DFT results

## LaGd3Cd12 (space group P-6m2)
HSE results
remark: doubtful: it includes the strain energy of another functional's geometry
formation energy per atom: -0.29 eV per atom